IrFe<sub>4</sub>Ti (No. 216), -2.4% [001] uniaxial strain / vdW-DF-cx / calculated band-gap energy 0.0 eV